Computed values

Compound  measured  Functional  Remark  Result
orthorhombic iron diselenide (001)/tetragonal niobium dioxide (100) stack  -  r²SCAN+rVV10  -  work of separation 0.73 J m-2; closest atomic contact across the interface 2.35 Å; potential step due to the interface dipole 1.14 eV
a-Al$_{2}$O$_{3}$/Au$_{3}$Al interface  -  r²SCAN  a learned potential made the glass  work function Φ of the detached electrode 4.540 eV; work of separation W$_{sep}$ without relaxation 1.215 J m-2
I4/mcm Mo5Si3(110) on Fm-3m HfO2(110)  -  r²SCAN+rVV10  this method failed a lab check: work of separation  work of separation 1.92 J m-2
α-Ti$_{2}$Se (010)/hexagonal indium nitride (10$\bar{1}$0) stack  -  r²SCAN+rVV10  -  closest atomic contact across the interface 1.93 Å; potential step due to the interface dipole -0.77 eV
trivanadium silicide on CdZnTe$_{2}$ (001)  -  r²SCAN  -  γ$_{int}$ 1.22 J m-2
Pa-3 RuSe2(100) on P4/nmm SnO(001)  -  r²SCAN+rVV10  -  work of separation 0.53 J m-2; closest atomic contact across the interface 2.76 Å; potential step due to the interface dipole 0.54 eV
monoclinic alumina (100) with a fcc copper (100) overlayer  Cu on Al2O3 (amorphous): Schottky barrier for electrons = 3.6 eV (ALD film on (100) Si, not crystallized, internal photoemission)  r²SCAN+rVV10 with HSE06 band edges  this method failed a lab check: a barrier's change between two metals on one substrate  n-type SBH 2.55 eV; p-type SBH 4.08 eV
bcc molybdenum (110)/orthorhombic calcium zirconate (100) stack  -  r²SCAN+rVV10  -  closest atomic contact across the interface 2.16 Å; potential step due to the interface dipole 1.58 eV
rhombohedral barium hexafluorogermanate (11$\bar{2}$0) with a cubic ScPt (111) overlayer  -  r²SCAN+rVV10 with HSE06 band edges  this method failed a lab check: a barrier's change between two metals on one substrate  n-type SBH 2.04 eV; p-type SBH 6.52 eV
δ-NbN (100)/tetragonal AlGaAs$_{2}$ (112) [zincblende (110)] stack  -  r²SCAN+rVV10  this method failed a lab check: work of separation  work of separation 1.15 J m-2
zirconium nitride on H-terminated diamond (110)  -  r²SCAN with HSE06 band edges  this method failed its lab check  n-type SBH 3.44 eV; p-type SBH 1.85 eV
cubic barium zirconate (110) on monoclinic PbTi$_{3}$O$_{7}$ (100)  -  r²SCAN+rVV10 with HSE06 band edges  -  valence-band offset (BaZrO$_{3}$ minus PbTi$_{3}$O$_{7}$) -0.98 eV; conduction-band offset (BaZrO$_{3}$ minus PbTi$_{3}$O$_{7}$) 0.41 eV